First-principles data

DFT-PBEsol predicts that Ca1 O6 Sn1 Y2 (R3, No. 146) has a K0 of 134 GPa.